## orthorhombic Ba$_{2}$Pt$_{3}$PdGa$_{4}$ in C222
MVS results
density of states within about 0.4 eV of the Fermi energy: 0.515 states/eV per atom

## hexagonal Zr$_{5}$Ge$_{4}$ in P6$_{3}$/mcm, neutral V$_{\mathrm{Ge}}$ (8-fold site), 36-atom cell
GGA-PBEsol results
density of states within about 0.4 eV of the Fermi energy: 0.540 states/eV per atom

## FeMnAl2 in P4/mmm, neutral Al-on-Mn antisite, 32-atom cell
GGA-PBEsol results
density of states within about 0.4 eV of the Fermi energy: 0.839 states/eV per atom
spin polarisation of the electronic states near the Fermi level: -33.45 %
net magnetic moment of the simulation cell (spin only): 15.47 Bohr magnetons
maximum local spin moment: 2.387 Bohr magnetons

## SrRhGe2Si in I4mm, neutral Rh vacancy, 45-atom cell
vdW-DF3-opt2 results
density of states within about 0.4 eV of the Fermi energy: 0.364 states/eV per atom